At the DFT-PBEsol level, MnAuZn<sub>2</sub> (#119) shows a unit-cell parameter a of 4.008 Å and a lattice parameter c of 7.180 Å.

At the PET-OMat-S+D3(BJ) (machine-learned potential) level, BeLa<sub>3</sub>LuS<sub>7</sub> (#173) shows a formation energy of -2.05 eV/atom.

At the rev-vdW-DF2 level, Zn2SiO4-V (Imma) (remark: doubtful: it includes the strain energy of another functional's geometry) shows a formation energy of -2.10 eV/atom. In the lab, Zn2SiO4 (R-3) shows a formation enthalpy of -1636.7 kJ/mol, or -2.4233 eV/atom (298 K).

At the DFT-HSE06 level, neutral antisite phosphorus on the silicon sublattice in a sheet of SiP (64-atom cell) shows a WF of 4.35 eV.

According to SevenNet-l3i5 (machine-learned potential), tin substituting for antimony (8-fold site) in CuZr<sub>2</sub>Sb<sub>3</sub> (#115) (1 in 12) has a substitutional energy of 0.43 eV.

According to DFT-PBEsol, SrAg2Te2 (I4/mmm) (remark: doubtful: it relaxed to a cell whose proportions differ from the given one's by over 8%) has a Hill-averaged shear modulus G<sub>H</sub> of 15.36 GPa, a Young's modulus (Voigt–Reuss–Hill average) of 41.79 GPa, a Poisson's ratio (Hill) of 0.360, a polycrystalline longitudinal sound velocity of 3.170 km/s, a transverse elastic wave velocity in the polycrystal of 1.481 km/s and a θ<sub>D</sub> from the mean sound velocity of 166.6 K.

At the DFT-r2SCAN level, MnPtRhPd6 (Cm) (remark: not the ground state) shows a volumetric mass density of 12.33 g/cm^3, an avg. NN distance r<sub>NN</sub> of 2.726 Å, a unit-cell parameter a of 11.69 Å, a lattice parameter b of 3.891 Å, a lattice parameter c of 6.187 Å and an angle between the a and c axes of the conventional cell of 108.4 degrees.

At the vdW-DF-cx level, a Sc<sub>5</sub>ZrP<sub>6</sub>(010) slab (#12) (5.6 Å film) (remark: doubtful: it includes the strain energy of another functional's geometry) shows a surface energy σ of 1.93 J/m^2.

According to MACE-MPA-0 (machine-learned potential), AgInSn (#160) has a Hill-averaged shear modulus G<sub>H</sub> of 6.93 GPa, a Young's modulus (Voigt–Reuss–Hill average) of 19.84 GPa, a C<sub>11</sub> of 53.50 GPa, a C<sub>12</sub> of 41.26 GPa, a C<sub>13</sub> of 44.26 GPa and a C<sub>33</sub> of 73.95 GPa.

At the DFT-HSE06 level, a TaV<sub>2</sub>Co<sub>5</sub>(100) slab (#139) (7.2 Å film) shows an electronic DOS in a window of about ±0.2 eV centered on the Fermi energy of 0.644 states/eV per atom.

At the DFT-HSE06 level, Li<sub>2</sub>Ga<sub>2</sub>S<sub>2</sub>TeSe (#1) shows a volumetric mass density of 3.810 g/cm^3, an avg. NN distance r<sub>NN</sub> of 2.385 Å, an average distance from Te to its 4 nearest neighbors of 2.664 Å and an average distance from Se to its 4 nearest neighbors of 2.508 Å.

According to TM, a (001) film of Cu2Al (about 8 Å thick ({0001} on the underlying hexagonal axes), with In for the outermost Al) has an electronic DOS in a window of about ±0.2 eV centered on the Fermi energy of 0.361 states/eV per atom.